Computed values

compound & symmetry & functional & remark & result \\
\hline
InGaBiI & P63mc & PBE & doubtful & D(E) averaged from about 0.2 eV below to about 0.2 eV above EF 0.100 states/eV per atom \\
Co₂AgAl₂ & R3̄m, no. 166 & PBEsol & - & D(E) averaged from about 0.2 eV below to about 0.2 eV above EF 0.905 states/eV per atom; spin polarization near EF -54.16 %; max. atomic spin moment ms 1.269 Bohr magnetons; isotropically averaged Drude plasma energy 4.598 eV; ωp (basal plane) 4.721 eV; free-carrier plasma energy in the c direction 4.344 eV \\